Calculated properties

1. Na2LiRhO4 in P2/m: r2SCAN shifted to the HSE06 gap calculated E_onset − Eg 0.24 eV, threshold energy for direct absorption of 10 per micrometer 2.52 eV, optical absorption coefficient for vertical transitions at a wavelength of 589 nm 0.00 per μm, ideal solar cell efficiency for a 0.5 μm thick absorber with direct absorption only 13.9 %